LaNi5As2 in Immm by r2SCAN → minimum nickel–arsenic bond distance d_min 2.25 Å, minimum lanthanum–arsenic bond distance d_min 3.06 Å